DFT results

HSE06 hybrid DFT run on orthorhombic Cr₂Pd₃Pt₃ (Fmmm), without spin polarization (remark: doubtful: it includes the strain energy of another functional's geometry) finished: energy relative to the FM-initialized state = 2262 meV per Cr atom
LAK run on Sr2CrTaO6 (P4/mbm), no spin (remark: doubtful: it includes the strain energy of another functional's geometry) finished: energy relative to the FM-initialized state = 2108 meV per Cr atom
HSE06 hybrid DFT run on tetragonal CrGaBr₂F (P4/mmm), alternating spin-up and spin-down (100) planes (remark: doubtful: it includes the strain energy of another functional's geometry) finished: energy relative to the FM-initialized state = -16.64 meV per Cr atom
DFT-LDA run on orthorhombic CrIn₂Se₂S₂ (Imma), alternating spin-up and spin-down (110) planes (remark: doubtful: it includes the strain energy of another functional's geometry) finished: energy relative to the FM-initialized state = 51.62 meV per Cr atom
SCAN+rVV10 run on tetragonal CrHfF₆ (I4/mmm), alternating spin-up and spin-down (001) planes (remark: doubtful: it includes the strain energy of another functional's geometry) finished: energy relative to the FM-initialized state = -2.05 meV per Cr atom
r2SCAN meta-GGA run on CrPd8 (I4/mmm), spins alternating (110) planes (remark: doubtful: it includes the strain energy of another functional's geometry) finished: energy relative to the FM-initialized state = 5.74 meV per Cr atom
vdW-DF2 run on monoclinic Cr₂ZrS₄ (C2/m), alternating spin-up and spin-down (001) planes (remark: doubtful: it includes the strain energy of another functional's geometry) finished: energy relative to the FM-initialized state = 37.09 meV per Cr atom
DFT-LDA run on tetragonal CrPt₅P (P4/mmm), alternating spin-up and spin-down (110) planes (remark: doubtful: it includes the strain energy of another functional's geometry) finished: energy relative to the FM-initialized state = 76.30 meV per Cr atom
LAK run on tetragonal CrNbF₆ (P4/mmm), without spin polarization (remark: doubtful: it includes the strain energy of another functional's geometry) finished: energy relative to the FM-initialized state = 3287 meV per Cr atom
r2SCAN meta-GGA run on orthorhombic Hf₃Cr₂In₃ (Immm), alternating spin-up and spin-down (110) planes (remark: doubtful: it includes the strain energy of another functional's geometry) finished: energy relative to the FM-initialized state = 4.66 meV per Cr atom